Simulation summary

formula; symmetry; theory; formation energy [eV per atom]
La2NiSiSe6; P4/mmm; r²SCAN; -1.06
MgCdZnTe3; P3m1; PBEsol; -0.51
Eu4BC4; Pbam; PBE+U; 0.18
In4GaAs2Sb3; I-4m2; SevenNet-0 (machine-learned potential); -0.15